Calculated properties

[HISS] Ti₂W₂C₃ (C2/m), (001) surface, thickness t = 5.1 Å (remark: doubtful: it includes the strain energy of another functional's geometry): surface formation energy = 3.00 J m⁻²
[HSE06] LiCu₃MnSe₄ (P4̄3m), neutral Mn vacancy, supercell size: 36 atoms: total spin magnetic moment of the cell = 5.001 μB, maximum spin magnetic moment on a single atom = 3.830 μB
[HSE06+D3(BJ)] MoReS₄ (Pm), freestanding sheet, thickness 1 layer: computed E_gap = 0.98 eV
[r2SCAN] CoPdNi₂ (Cm), neutral Co antisite on the Pd site, supercell size: 36 atoms: mean radial displacement of the defect's first coordination shell (positive outward) = -0.032 Å, maximum displacement of a host atom from its unrelaxed position = 0.035 Å
[PBEsol] PdNi2Se2 (C2/m), neutral Ni vacancy, 40-atom cell: mean density of states in a window of roughly ±0.4 eV centred on E_F = 0.757 states/eV per atom
[MS1] Ga₇AlTe₄Se₄ (P3m1), Ge replacing Ga (site 5 of 7), substituted fraction x = 1/21 (remark: doubtful): total spin magnetic moment of the cell = 0.500 μB, maximum spin magnetic moment on a single atom = 0.066 μB
[r2SCAN] ZrTiSi (P4/nmm), neutral Zr-on-Ti antisite, 24-atom cell: mean density of states in a window of roughly ±0.4 eV centred on E_F = 0.761 states/eV per atom
[r2SCAN] In₄P₂AsSb (Amm2), S replacing As (site 1 of 2), 12.5% S substitution: unit cell dimension a = 4.331 Å, b lattice parameter = 8.650 Å, c-axis length = 24.50 Å, mean distance between the dopant and its 4 nearest neighbours = 2.672 Å, change in cell volume per atom = 0.268 %
[PBEsol] Cu₂GeS₃ (Imm2), (010) surface, thickness t = 16.5 Å: mean density of states in a window of roughly ±0.2 eV centred on E_F = 0.080 states/eV per atom
[SevenNet-0 (machine-learned potential)] Sn₄SbP₂ (R3̄m) (remark: without LO-TO splitting): highest phonon wavenumber at q = 0 (without LO–TO splitting) = 162 cm^-1
[rSCAN] MgCd₂Y₃PtCu₂ (Amm2) (remark: doubtful: it includes the strain energy of another functional's geometry): ΔH_mix relative to Mg₃Y₃PtCu₂ (P6̄2m) and Cd₃Y₃PtCu₂ (P6̄2m) = -7.671 meV per atom
[HSE06] BeOsSi (I4mm), (110) surface, thickness t = 10.5 Å (remark: doubtful: it includes the strain energy of another functional's geometry): surface formation energy = 2.59 J m⁻²